The (11-20) surface of HfWN2 (P-6m2) (4.4 Å film) was studied in PBEsol, where its average nearest-neighbor distance equals 2.084 angstrom, its film thickness (nucleus to nucleus) equals 2.957 angstrom and its shortest interatomic contact equals 2.010 angstrom.
Ge2SbGaTe5 (P3m1) was studied in r²SCAN+rVV10, where its electronic density of states near the Fermi level (within about 0.4 eV) equals 0.273 states/eV per atom.
Within PBE, a (11-20)-oriented Li2HCl surface (R-3m) (15.0 Å thin film) is found to have a computed band-gap energy of 3.9 eV.
The (010) surface of AgCuO2 (C2/m) (8.5 Å film) was studied in PBE, where its electron work function equals 4.5 eV.
Within r2SCAN, B20 BeAu is found to have a lattice parameter a of 4.687 angstrom. Experimentally, BeAu (P213) has a = 4.67 Å (β, FeSi type (B20)).
TcReAg2O8 (I-4) was studied in PBE (remark: doubtful), where its hole effective mass (harmonic mean over directions) equals 3.361 m_e.
Within PBEsol, a (100)-oriented film of manganese aluminum germanide (approximately 8 Å thick, with Cr on the outermost Mn sites) is found to have an electron work function of 4.6 eV.
Al6AsP2Sb3 (Pmm2) was studied in PBEsol, where its compression modulus equals 65 GPa.
Within PBEsol, a (001)-oriented rock-salt indium nitride surface (4.6 Å thin film) is found to have a γ_surf of 0.9 J/m².
Within PET-OMat-S (machine-learned potential), a (110)-oriented niobium phosphide surface (I4_1md) (5.9 Å thin film) is found to have a γ_surf of 2.1 J/m².
Within PBE, a (110)-oriented Ti3ZrN4 surface (P4/mmm) (10.8 Å thin film) is found to have an electronic density of states near the Fermi level (within about 0.2 eV) of 0.410 states/eV per atom.
Within r2SCAN, a Fe dopant on a Ni site (Fe_Ni) in NiPtSi2 (Pmn2_1) (1/8 substitution) is found to have an electronic density of states near the Fermi level (within about 0.4 eV) of 0.246 states/eV per atom.
Within LDA, NbTaN2 (Pmm2) is found to have a compression modulus of 367 GPa.
a (10-10)-oriented wurtzite magnesium telluride surface (P6_3mc) (4.0 Å thin film) was studied in SCAN (remark: doubtful: it includes the strain energy of another functional's geometry), where its γ_surf equals 0.3 J/m².
Within PBE, a S dopant on a P site (S_P) in wurtzite aluminum phosphide (with 12.5% sulfur) is found to have a lattice parameter a of 3.900 angstrom, a lattice parameter c of 6.310 angstrom, an average distance from the dopant site to its 4 nearest neighbors of 2.449 angstrom and a ΔV_atom/V_atom of -0.299 %.
GaVC2 (P3m1) was studied in PBEsol (remark: doubtful), where its formation energy per atom equals 0.4 eV atom⁻¹.
Within PBE, a neutral P monovacancy (V_P) in Ga4PAs2Sb (P3m1) (vs. pure elements, 32 atoms/cell) is found to have a ΔE_f of 2.5 eV.
Within PBEsol, a (110)-oriented LaSO surface (Cmce) (8.0 Å thin film) is found to have an ionization potential of 3.6 eV.
NaLi3F4 (Pm-3m) was studied in PBEsol (remark: doubtful), where its static k value equals 26.
a (001)-oriented Cu2Co surface (I4/mmm) (16.9 Å thin film) was studied in RPBE, where its total magnetic moment per atom equals 0.6 Bohr magnetons per atom.
Within revPBE, a (0001)-oriented hcp copper surface (P6_3/mmc) (14.9 Å thin film) (remark: doubtful: it includes the strain energy of another functional's geometry) is found to have a γ_surf of 1.1 J/m². Experiment gives Cu (Fm-3m) a mean surface energy of 1.7 J/m² (approximate, solid-vapour).
zinc-blende SiGe was studied in PBEsol (remark: doubtful: it includes the strain energy of another functional's geometry), where its formation energy per atom equals 0.0 eV atom⁻¹.
Within r2SCAN, a neutral Zn vacancy in MgZnO2 (Cmmm) (32-atom cell, from the pure elements) (remark: doubtful: it includes the strain energy of another functional's geometry) is found to have a ΔE_f of 6.5 eV.
MgAs2O6 (C2/m) was studied in PBEsol, where its avg. distance from As to its 5 NNs equals 1.813 angstrom.